[r2SCAN+rVV10 with HSE06 band edges] Ag (111) contact on rhombohedral Ga₂O₃ (0001) (remark: this method failed a lab check: a barrier's change between two metals on one substrate): Schottky barrier height for electrons = 1.75 eV, Schottky barrier height for holes = 2.88 eV
[r2SCAN+rVV10 with HSE06 band edges] WC (10-11) contact on SrTa₂O₆ (100) (remark: this method failed a lab check: a barrier's change between two metals on one substrate): Schottky barrier height for electrons = 0.284 eV, Schottky barrier height for holes = 4.52 eV
[r2SCAN+rVV10 with HSE06 band edges] monolayer PdSe2 on Cd(0001) (remark: this method failed a lab check: a barrier's change between two contacts, against spectra): Schottky barrier height for electrons = 0.593 eV, Schottky barrier height for holes = 1.65 eV
[r2SCAN+rVV10 with HSE06 band edges] Rh (111) contact on NaYS₂ (0001) (remark: this method failed a lab check: a barrier's change between two metals on one substrate): Schottky barrier height for electrons = 2.68 eV, Schottky barrier height for holes = 0.503 eV
[r2SCAN+rVV10 with HSE06 band edges] LaSe (100) contact on BaS (100) (remark: this method failed a lab check: a barrier's change between two metals on one substrate): Schottky barrier height for electrons = 0.139 eV, Schottky barrier height for holes = 2.93 eV
[r2SCAN+rVV10 with HSE06 band edges] Ta₄AlC₃ (0001) contact on Cu₂O (111) (remark: this method failed a lab check: a barrier's change between two metals on one substrate): Schottky barrier height for electrons = 0.642 eV, Schottky barrier height for holes = 1.31 eV
[r2SCAN+rVV10 with HSE06 band edges] ZrC (100) contact to single-layer WSSe (Se side down) (remark: this method failed a lab check: a barrier's change between two contacts, against spectra): Schottky barrier height for electrons = 0.648 eV, Schottky barrier height for holes = 1.28 eV
[r2SCAN with HSE06 band edges] CoSi2 on AlSb(110) (remark: this method failed a lab check: a barrier's change between two contacts on one III–V crystal; this method failed a lab check: a barrier's change between two nitrides or other such compounds on Si or Ge): Schottky barrier height for electrons = 0.988 eV, Schottky barrier height for holes = 0.583 eV